First-principles data

Calculations on Ge2 S4 Se3 Sn2 Te1 (P3m1) (superlattice, 4/4 stacking) with LDA yield a volume of 22 Å³/atom.